{"compound": "bare Co(0001)", "system": "surface Co atom (bonded to 9 Co, and to Cl and Ti of the adsorbate; 0.1 Å above the adsorbate-free surface's top heavy atom; one of 2 alike) beside the adsorbed product of the step TiCl3* → TiCl2* + Cl* (earlier: TiCl4 dissociates at its bond to Cl), coverage 1.19 per nm²", "method": "r2SCAN ΔSCF on r2SCAN+rVV10 geometries", "remark": "its lab check passed, but had no case like this; the product may have lower forms; about the mean of a spin-split line", "Co 2p3/2 chemical shift referenced to the substrate's own Co 2p3/2 line [eV]": -0.10, "initial-state contribution to the Co 2p3/2 core-level shift relative to the substrate peak [eV]": -0.13, "core-hole screening contribution to the Co 2p3/2 BE shift relative to the substrate signal [eV]": 0.03}